Calculated properties

## europium iron silicide (EuFe2Si2) [I4/mmm]
r2SCAN results
mean atoms-in-molecules (AIM) charge on Eu: 1.32 e
mean atoms-in-molecules (AIM) charge on Fe: 0.02 e
mean atoms-in-molecules (AIM) charge on Si: -0.68 e

## intermetallic SrY5Bi6 [C2/m]
r2SCAN+rVV10 results
mean atoms-in-molecules (AIM) charge on Sr: 1.36 e
mean atoms-in-molecules (AIM) charge on Y: 1.70 e
mean atoms-in-molecules (AIM) charge on Bi: -1.65 e

## scandium titanium cobalt antimonide (ScTiCo2Sb2) [Pmn2_1]
r2SCAN results
mean atoms-in-molecules (AIM) charge on Sc: 1.51 e
mean atoms-in-molecules (AIM) charge on Ti: 1.38 e
mean atoms-in-molecules (AIM) charge on Co: -0.88 e
mean atoms-in-molecules (AIM) charge on Sb: -0.57 e

## V2MoFe [P4/mmm]
r2SCAN results
mean atoms-in-molecules (AIM) charge on V: 0.72 e
mean atoms-in-molecules (AIM) charge on Mo: -0.71 e
mean atoms-in-molecules (AIM) charge on Fe: -0.73 e

## Ba3(SeO3)2Br2 [C2/c]
r2SCAN results
mean atoms-in-molecules (AIM) charge on Ba: 1.64 e
mean atoms-in-molecules (AIM) charge on Se: 2.01 e
mean atoms-in-molecules (AIM) charge on Br: -0.79 e
mean atoms-in-molecules (AIM) charge on O: -1.23 e

## C9H6FNO3S [P-1]
r2SCAN+rVV10 results
mean atoms-in-molecules (AIM) charge on C: 0.09 e
mean atoms-in-molecules (AIM) charge on H: 0.08 e
mean atoms-in-molecules (AIM) charge on O: -1.14 e
mean atoms-in-molecules (AIM) charge on N: -0.54 e
mean atoms-in-molecules (AIM) charge on S: 3.36 e
mean atoms-in-molecules (AIM) charge on F: -0.72 e

## ordered SrSe0.75S0.25 [P2/c]
r2SCAN+rVV10 results
mean atoms-in-molecules (AIM) charge on Sr: 1.51 e
mean atoms-in-molecules (AIM) charge on Se: -1.50 e
mean atoms-in-molecules (AIM) charge on S: -1.54 e

## MgZr2Cu3 [P-3m1]
r2SCAN results
mean atoms-in-molecules (AIM) charge on Mg: 1.55 e
mean atoms-in-molecules (AIM) charge on Zr: 1.32 e
mean atoms-in-molecules (AIM) charge on Cu: -1.40 e

## intermetallic Fe2Zn5 [P4/mbm]
r2SCAN results
mean atoms-in-molecules (AIM) charge on Fe: 0.04 e
mean atoms-in-molecules (AIM) charge on Zn: -0.02 e

## thallium silver indium telluride (TlAg2InTe4) [I-4]
r2SCAN+rVV10 results
mean atoms-in-molecules (AIM) charge on Tl: 0.47 e
mean atoms-in-molecules (AIM) charge on Ag: 0.14 e
mean atoms-in-molecules (AIM) charge on In: 0.82 e
mean atoms-in-molecules (AIM) charge on Te: -0.39 e

## Ce2PuO4Te [P4/mmm]
r2SCAN+U results
mean atoms-in-molecules (AIM) charge on Ce: 2.04 e
mean atoms-in-molecules (AIM) charge on Pu: 2.42 e
mean atoms-in-molecules (AIM) charge on O: -1.31 e
mean atoms-in-molecules (AIM) charge on Te: -1.27 e

## intermetallic ScIrCuSn [F-43m]
r2SCAN results
mean atoms-in-molecules (AIM) charge on Sc: 1.57 e
mean atoms-in-molecules (AIM) charge on Ir: -1.70 e
mean atoms-in-molecules (AIM) charge on Cu: -0.19 e
mean atoms-in-molecules (AIM) charge on Sn: 0.32 e

## barium terbium cadmium sulfide (Ba4Tb2Cd3S10) [Cmc2_1]
r2SCAN+rVV10 results
mean atoms-in-molecules (AIM) charge on Ba: 1.49 e
mean atoms-in-molecules (AIM) charge on Tb: 1.96 e
mean atoms-in-molecules (AIM) charge on Cd: 0.88 e
mean atoms-in-molecules (AIM) charge on S: -1.25 e

## rubidium barium cerium sulfide (Rb3BaCe2S6) [C2/m]
r2SCAN+rVV10 results
mean atoms-in-molecules (AIM) charge on Rb: 0.80 e
mean atoms-in-molecules (AIM) charge on Ba: 1.46 e
mean atoms-in-molecules (AIM) charge on Ce: 1.96 e
mean atoms-in-molecules (AIM) charge on S: -1.30 e

## CmMnSbO [P4/nmm]
r2SCAN results
average QTAIM charge on Cm: 1.96 e
mean atoms-in-molecules (AIM) charge on Mn: 0.61 e
mean atoms-in-molecules (AIM) charge on Sb: -1.23 e
mean atoms-in-molecules (AIM) charge on O: -1.35 e

## intermetallic Mg4PdCu3 [P4/mmm]
r2SCAN results
mean atoms-in-molecules (AIM) charge on Mg: 1.56 e
mean atoms-in-molecules (AIM) charge on Pd: -2.01 e
mean atoms-in-molecules (AIM) charge on Cu: -1.41 e